GGA-PBEsol gives the barium manganese tungsten oxide BaMnWO6 in P312, No. 149 a magnetic moment of 0.33 μB per atom.
LDA predicts that the potassium ruthenium oxide KRuO3 in R-3, No. 148 (remark: doubtful: the average over energy may be far from the value at the Fermi level itself, and can even change the other way) has a DOS within ~0.2 eV of E_F of 0.492 states/eV per atom.
PET-OMAD-S (machine-learned potential) predicts that the sodium tin antimonide NaSnSb in P63mc, No. 186 has a V/N of 31.0 Å³ per atom.
MACE-MPA-0 (machine-learned potential) gives LaRh2O6 in P-31m (+1.2% biaxial strain in the (10-10) plane) a total energy per atom referenced to zero strain of 2.208 meV per atom and an average of the two in-plane principal stresses (tension taken as positive) of 2.131 GPa.